Simulation summary

Task: estimate the r²SCAN+rVV10 result for Cd3Te2S (P3m1).
Answer: occupation n_3p per S atom 5.2 and occupied S 3p band center relative to the valence band maximum -2.85 eV

Task: estimate the r2SCAN result for intermetallic Ca₆Au₅Bi (Cmmm, #65).
Answer: elastic shear modulus 23.6 GPa, elastic modulus 61.3 GPa, Poisson's ratio ν 0.30, calculated density 8.04 g/cm3, inverse volume compressibility 51.4 GPa and A^U 0.09